Simulation summary

the trigonal SiTe$_{2}$(0001)/monoclinic In$_{2}$Ge$_{2}$O$_{7}$(010) interface was studied in r2SCAN+rVV10, where its shortest interatomic distance across the interface equals 2.88 Å and its interface dipole (ID) equals -0.79 eV.